DFT results

| Compound | Symmetry | System | Theory | Remark | Result |
|---|---|---|---|---|---|
| La₂AsO₂ | I4/mmm, No. 139 | - | DFT (LDA) | doubtful | DOS within ~0.2 eV of EF 0.227 states/eV per atom |
| BiSbTe3 | - | sheet | DFT (PBEsol) | - | electron affinity 4.38 eV |